Q: What does r²SCAN give for cubic W-Mn-Fe-Al compound WMnFeAl in F4̄3m, no. 216?
A: The unit-cell edge length a is 5.817 Å.